{"compound": "MgZrO₃", "space_group": "I4/mcm", "method": "HSE06 hybrid DFT", "volume [Å³ per atom]": 12.4}
{"compound": "Sc₂Co₃Sn₂", "space_group": "Cm", "method": "HSE06 hybrid DFT", "volume [Å³ per atom]": 16.1}